Simulation summary

Within DFT-LDA, a parallel bilayer of H-WTe2 on SnS2 sliding from AbC AbA to AbC BcB stacking (stacking listed bottom to top, anions in uppercase, layers strained to a common in-plane lattice constant) (remark: not checked against measurements; rough, as the gap is nearly or fully closed) is found to have a change in the electrostatic potential step (vacuum above minus below) of 27.6 mV, a switchable 2D polarization (half the magnitude of the change in the vertical dipole per area) of 0.122 pC/m, a sliding barrier (out of AbC BcB stacking) of 35.06 meV per unit cell, a sliding barrier per area (out of AbC BcB stacking) of 3.231 meV/Å², a sliding barrier (out of AbC AbA stacking) of 17.52 meV per unit cell and a peak interlayer shear stress (out of AbC BcB stacking) of 738 MPa.